DFT results

one N atom replacing one O atom in amorphous Ga-Zn oxide (Ga:Zn atomic ratio 2:1), at an O site with original Ga–O bond lengths of 1.85, 1.90 and 1.90 Å
functional: hybrid DFT (HSE06)
remark: a learned potential made the glass; not checked against measurements, and a related check on crystals missed; a single hole may be bound too weakly; one site in one model
transition level below conduction band (+1/0): 1.29 eV
transition level below conduction band (0/-1): 1.78 eV
transition level above valence band (+1/0): 1.99 eV
transition level above valence band (0/-1): 1.50 eV

clean amorphous InGaZnO4 surface, O atom (bonded to C, and to Zn of the surface) of intact adsorbed CoCp(CO)2, areal coverage of 0.86 per square nanometer
functional: HSE06 ΔSCF on r²SCAN+rVV10 geometries
remark: not checked against measurements; one small patch, and a learned potential made the glass; a bond of the surface opens
core-level O 1s binding-energy shift (relative to O bonded to C in gaseous CoCp(CO)2): -1.81 eV

the gas-phase dissociative electron attachment e⁻ + TeO2F → TeO2 + F⁻
functional: B2GP-PLYP-D3(BJ)//ωB97X-D3(BJ)
remark: not checked against measurements
thermochemical threshold energy at 0 K: -1.17 eV

the gas-phase reaction HF + Si(CH3)(OSiH3)3 → CH4 + SiF(OSiH3)3, second reactant: a molecular model of a methyl; surface modeled: a low-k organosilicate
functional: ωB97M-V//ωB97X-D3(BJ)
remark: not checked against measurements
activation enthalpy at 298 K (from separated reactants, singlet path): 135.2 kJ/mol

hydroxylated α-Al2O3(0001), with 15.3 bridging OH per nm², band of the antisymmetric Mo-F stretch of F bonded to Mo (4 modes per cell) at the reacting site before the step O-MoF5* + H2O → O-MoF4(OH)* + HF (earlier: MoF6 binds at O-H and loses F as HF), 1.4 nm² cell
functional: rev-vdW-DF2
mean length of the stretching bonds: 1.896 Å

gaseous gallium tribromide (GaBr3), Ga atom (bonded to 3 Br), free gas-phase molecule
functional: RPBE ΔSCF on r²SCAN+rVV10 geometries
remark: its lab check passed, but lacked some of these elements; its calibration, in a metal, may not carry over
core-level Ga 2p3/2 binding energy (from the vacuum level, calibrated to one measured line): 1125.43 eV

antimony–bismuth neutral-atom pair in isolation, lowest-energy state found, zero impact parameter, as a function of c.m. collision energy
functional: scalar-relativistic r²SCAN
remark: not checked against measurements; lacks spin-orbit coupling, which matters here
distance of closest approach (at 1 eV): 2.085 Å
distance of closest approach (at 3 eV): 2.001 Å
distance of closest approach (at 10 eV): 1.826 Å
distance of closest approach (at 30 eV): 1.594 Å
distance of closest approach (at 100 eV): 1.305 Å

Al(N(CH3)2)2(Me-amd) adsorbed on Al/Sc-terminated Al3Sc(111), Me-amd: N,N'-dimethylacetamidinate
functional: r²SCAN+rVV10//rev-vdW-DF2
remark: the same calculation in rev-vdW-DF2 missed its lab check
adsorption energy (negative if bound): -1.92 eV
formation energy (against Al(s), CH4(g), NH3(g) and H2(g)): 5.84 eV

dissociative electron attachment to gas-phase WOF2 yielding WF2⁻ + O
functional: PBE0-D3(BJ)//ωB97X-D3(BJ)
remark: not checked against measurements; a ground state's spin is unsure
thermochemical threshold energy at 0 K: 6.33 eV

Al3Ru2 in I4/mmm, tetragonal, bound N–vacancy pair, with the vacancy on the Al site,, lowest-energy Al site, N coordinated by 1 Al and 4 Ru, vacancy formation energy included, N from NH3 with H2 released, Al referenced to the pure element
functional: RPBE on rescaled r²SCAN geometries
remark: not checked against measurements
solution energy (without zero-point energy): 3.92 eV
solution energy (with zero-point energy from r2SCAN): 3.51 eV

acid hydrolysis of the Si–N bond in the silicon nitride cluster model Si(NH2)3-N(SiH3)2 by H3O⁺ in aqueous solution, 1 M etchant, 3 more waters treated explicitly, associative channel
functional: DLPNO-CCSD(T)/CBS//B3LYP-D4 plus ωB97M-V/SMD solvation
remark: this method missed its lab check; in ωB97M-V/SMD it lies below a neighboring minimum, so is no barrier from that side
Gibbs energy of the fourth transition state relative to the separated reactants (H transfer, 25 °C): -14.6 kJ/mol

Si(111):H with one H per top Si, etch step (*Si)3SiH + HF(g) → (*Si)3SiF + H2(g) (HF replacing H), simulation cell with a 1.15 nm² cross-section parallel to the surface
functional: r²SCAN+rVV10
remark: not checked against measurements
adsorption energy before reaction (negative if bound): -0.14 eV
reaction energy (from the separated reactants to the separated products): -1.02 eV
reaction energy (from the separated reactants to the adsorbed products, before desorption): -1.06 eV
desorption energy of the gaseous product: 0.03 eV